DFT results

Formula, Space group, Functional, Electron density-of-states effective mass (HSE06) [m_e]
La4Ga6O15, Ima2, "HSE06 with spin-orbit coupling where it matters, at 300 K", 0.38